Simulation summary

When an O atom (bonded to 1 In and 2 Zn; 2.99 Å from the defect) at an O vacancy holding one H (charge +1; as H on metal; the missing O was bonded to 2 Ga and 2 Zn; nearest metals Zn at 1.7 Å, Ga at 1.7 Å, Ga at 2.3 Å, Zn at 2.6 Å and Zn at 3.6 Å) in am-InGaZnO4 is calculated with DFT-r2SCAN (remark: not checked against measurements; a learned potential made the glass; without the cell's charged background, about 0.2 eV higher per unit of positive charge; with the core hole its sign may differ), the O 1s BE shift (initial state only) vs. mean O BE of the defect-free film is -0.68 eV and the ΔEB(O 1s, initial state) with respect to the same site in the defect-free cell is -0.11 eV.